First-principles data

r2SCAN + spin-orbit coupling predicts that electrons in MgHg3Se4 in I-42m (remark: The undoped crystal's own electrons and holes change the coefficient by 10 μV/K or more up to 10¹⁸ per cm³ at 600 K and up to 10¹⁸ at 900 K, and the second set's often at heavier doping and lower temperature too. Those values hang on the gap, and on giving electrons and holes the same relaxation time. r2SCAN usually makes a gap too narrow. HSE06 gives these bands a gap of 0.69 eV) has a thermoelectric power (TEP) at 900 K with doping of 1e+18 per cubic centimetre of -130 uV/K and a thermoelectric power (TEP) at 900 K with doping of 1e+19 per cubic centimetre of -124 uV/K.

DFT (r2SCAN) predicts that tetragonal GaAlTeO<sub>6</sub> in No. 102 (for T = 300 K) has an a-axis lattice thermal conductivity of 23 W m⁻¹ K⁻¹, a lattice contribution to the b-axis thermal conductivity of 23 W m⁻¹ K⁻¹ and a lattice thermal conductivity along [001] of 25 W m⁻¹ K⁻¹.